| crystal | symmetry | system | theory | V_PBEsol [Å³/atom] | E_f (PBEsol) [eV atom⁻¹] |
|---|---|---|---|---|---|
| SrPd2Ga2 | I4/mmm | compare: mixture | DFT (PBEsol) | 19.59 | -0.706 |
| HfMo8Ga | R-3m | compare: mixture | DFT (PBEsol) | 15.61 | -0.055 |